{"compound": "P_S in free-standing monolayer 2H-WS2", "method": "r2SCAN+rVV10", "equilibrium charge state at midgap [e]": -1}
{"compound": "Nb_W in free-standing monolayer 2H-WSe2", "method": "rev-vdW-DF2", "equilibrium charge state at midgap [e]": -1}
{"compound": "Ir_Mo in free-standing monolayer 2H-MoS2", "method": "r2SCAN+rVV10", "equilibrium charge state at midgap [e]": 0.00}
{"compound": "silicon–nitrogen-vacancy complex, with silicon on the boron sublattice, in a free-standing hexagonal BN monolayer", "method": "dielectric-dependent range-separated hybrid r2SCAN", "remark": "a charge is only barely stable", "equilibrium charge state at midgap [e]": 0.00, "most positive stable charge state [e]": 2, "most negative stable charge state [e]": -1}
{"compound": "Cr on Se's site in free-standing monolayer 2H-MoSe2", "method": "r2SCAN+rVV10", "equilibrium charge state at midgap [e]": 0.00}